{"formula": "Li9SiSn2", "sg": "P2/m, no. 10", "xc": "r²SCAN", "heat of formation [eV/atom]": -0.4}